When Pt2Sc3Mg (space group P4/mmm, tetragonal) is calculated with DFT-PBEsol, the D(E) averaged from about 0.2 eV below to about 0.2 eV above EF is 0.719 states/eV per atom.

When Zn4BeMgS6 (space group Cm, monoclinic) (uniaxial [100] strain of +1%) is calculated with DFT-HSE06, the a-axis lattice constant is 6.632 Å, the b-axis length is 11.33 Å, the lattice parameter c is 6.196 Å, the ρ is 3.475 g/cm³, the mean distance to the closest neighbouring atom is 2.257 Å and the shortest S nearest-neighbour distance is 2.119 Å.